Computed values

1. TlCsO₂ (R3̄m, rhombohedral), -2.25% (0001) biaxial strain, out-of-plane dimension fixed: DFT-LDA frequency of the lowest Γ-point optical mode (negative values denote imaginary frequencies) 57.71 cm-1, one-third of the trace of the high-frequency dielectric tensor 5.506, n∞ (orientational average) 2.346
2. AgMgCsS₂ (Cmme, orthorhombic): PET-OMAD-S+D3(BJ) (machine-learned potential) frequency of the lowest Γ-point optical mode (negative values denote imaginary frequencies) 28.49 cm-1
3. InFe₂MoN (P4/mmm, tetragonal): DFT (r2SCAN) frequency of the lowest Γ-point optical mode (negative values denote imaginary frequencies) 111.9 cm-1
4. MgBeSbH (P3m1): MACE-MPA-0 (machine-learned potential) frequency of the lowest Γ-point optical mode (negative values denote imaginary frequencies) 111.9 cm-1
5. Pb₂BaS₃ (P3̄m1, trigonal): PET-OMat-S (machine-learned potential) frequency of the lowest Γ-point optical mode (negative values denote imaginary frequencies) 30.69 cm-1
6. L12 Rh₃Ta, under uniaxial strain of -2.4% in the [001] direction: PET-OMAD-S (machine-learned potential) frequency of the lowest Γ-point optical mode (negative values denote imaginary frequencies) 134.2 cm-1
7. AuGa (Pnma): SevenNet-0 (machine-learned potential) (remark: doubtful: it relaxed to a cell whose proportions differ from the given one's by over 8%) frequency of the lowest Γ-point optical mode (negative values denote imaginary frequencies) 22.04 cm-1
8. NiSc₂As (Amm2, orthorhombic), -2% (001) biaxial strain: DFT (r2SCAN) frequency of the lowest Γ-point optical mode (negative values denote imaginary frequencies) 138.5 cm-1
9. BaAg2TiF8 (P2/m): DFT (r2SCAN) frequency of the lowest Γ-point optical mode (negative values denote imaginary frequencies) 42.18 cm-1, one-third of the trace of the high-frequency dielectric tensor 2.753, n∞ (orientational average) 1.659
10. BAl₄N₂As₃ (I4̄m2, tetragonal): DFT (PBEsol) frequency of the lowest Γ-point optical mode (negative values denote imaginary frequencies) 81.00 cm-1
11. PbGe2Si7 (R3m): DFT (r2SCAN) (remark: metallic, and in good metals electrons carry most of the heat; the lattice part leaves out scattering by electrons, so may be too high) frequency of the lowest Γ-point optical mode (negative values denote imaginary frequencies) 41.56 cm-1, mean phonon thermal conductivity κph at a temperature of 300 K 23.22 W/(m·K), κ_lat ⊥ c at 300 K 31.91 W/(m·K), average lattice thermal conductivity of the isotopically pure crystal at 300 K 25.68 W/(m·K)
12. L21 SnCo₂Sc, +1.5% (001) biaxial strain: hybrid DFT (HSE06) (remark: doubtful) frequency of the lowest Γ-point optical mode (negative values denote imaginary frequencies) 146.3 cm-1
13. NbAlO₄ (F4̄3m, cubic): SevenNet-0+D3(BJ) (machine-learned potential) frequency of the lowest Γ-point optical mode (negative values denote imaginary frequencies) 26.10 cm-1
14. Sc₂As (P4/nmm, tetragonal): MACE-MPA-0 (machine-learned potential) frequency of the lowest Γ-point optical mode (negative values denote imaginary frequencies) 98.58 cm-1
15. Lu2NiZn (Amm2): DFT (r2SCAN) frequency of the lowest Γ-point optical mode (negative values denote imaginary frequencies) 82.73 cm-1
16. SrHg2Si2 (I4/mmm): DFT (r2SCAN) frequency of the lowest Γ-point optical mode (negative values denote imaginary frequencies) -39.33 cm-1